Ga0.56Ge0.3Al0.14O1.65 glass; r2SCAN+rVV10 (remark: a learned potential made the glass); mass per unit volume 4.794 g/cm³; Young's modulus 107 GPa; mean number of nearest neighbours around a cation 4.69; average bond length 1.863 angstrom; formation energy per atom -2.06 eV/atom
Zr0.53Bi0.47O1.765 glass; r2SCAN+rVV10 (remark: a learned potential made the glass); mass per unit volume 6.920 g/cm³; Young's modulus 76.5 GPa; mean number of nearest neighbours around a cation 5.75; average bond length 2.198 angstrom; formation energy per atom -2.63 eV/atom
amorphous Ag15Se60Te25; r2SCAN+rVV10 (remark: a learned potential made the glass); mass per unit volume 5.581 g/cm³; Young's modulus 22.1 GPa; average number of nearest neighbors per atom 2.94; average bond length 2.635 angstrom; formation energy per atom 0.0648 eV/atom
amorphous Ge27Se50Te23; r2SCAN+rVV10 (remark: a learned potential made the glass); mass per unit volume 4.538 g/cm³; Young's modulus 16.1 GPa; average number of nearest neighbors per atom 2.56; average bond length 2.462 angstrom; formation energy per atom -0.115 eV/atom
Ge–As–S glass (40 at.% Ge, 20 at.% As and 40 at.% S); a learned potential; density (d) 3.774 g/cm³; atomic density (N) 39.97 atoms/nm³; average number of nearest neighbors per atom 2.971
amorphous Si57K18Al13Ge12 oxide; r2SCAN+rVV10 (remark: a learned potential made the glass); mass per unit volume 2.428 g/cm³; Young's modulus 52.8 GPa; mean number of nearest neighbours around a cation 4.57; average bond length 2.020 angstrom; formation energy per atom -2.78 eV/atom
amorphous Si90Mg10 oxynitride with 16% N; r2SCAN+rVV10 (remark: a learned potential made the glass); mass per unit volume 2.557 g/cm³; Young's modulus 104 GPa; mean number of nearest neighbours around a cation 4.08; average bond length 1.697 angstrom; formation energy per atom -2.60 eV/atom
amorphous La91Hf9 oxynitride with 10% N; r2SCAN+rVV10 (remark: a learned potential made the glass); mass per unit volume 6.443 g/cm³; Young's modulus 78.6 GPa; mean number of nearest neighbours around a cation 6.08; average bond length 2.428 angstrom; formation energy per atom -3.42 eV/atom
Si0.61K0.3Al0.09O1.505 glass; r2SCAN+rVV10 (remark: a learned potential made the glass); mass per unit volume 2.304 g/cm³; Young's modulus 46.9 GPa; mean number of nearest neighbours around a cation 4.83; average bond length 2.165 angstrom; formation energy per atom -2.89 eV/atom
amorphous As30Ge20Se50; r2SCAN+rVV10 (remark: a learned potential made the glass); mass per unit volume 4.369 g/cm³; Young's modulus 18.9 GPa; average number of nearest neighbors per atom 2.69; average bond length 2.421 angstrom; formation energy per atom -0.0875 eV/atom
Bi0.43Pb0.37Ba0.2O1.215 glass; r2SCAN+rVV10 (remark: a learned potential made the glass); mass per unit volume 7.464 g/cm³; Young's modulus 29.8 GPa; mean number of nearest neighbours around a cation 4.47; average bond length 2.372 angstrom; formation energy per atom -1.55 eV/atom
Ga0.07Ge0.34As0.11S0.48 glass; a learned potential; density (d) 3.594 g/cm³; atomic density (N) 40.68 atoms/nm³; average number of nearest neighbors per atom 2.952